HSE03 predicts that LaSiGeNbO8 (I-4m2) (remark: doubtful: it includes the strain energy of another functional's geometry) has an alloy formation enthalpy from the I-4m2 parent compounds LaSi2NbO8 and LaGe2NbO8 of 15.00 meV/atom.